F_O in low-density a-InGaZnO4 (4.75 g/cm³), charge state +1, fluoride ion, bond lengths F–Ga 2.04 Å and F–In 2.18 Å | DFT-r2SCAN (remark: a learned potential made the glass) | highest harmonic frequency from a partial Hessian of the defect atoms only: 363 cm^-1 | net Bader charge of that fluorine atom: -0.80 e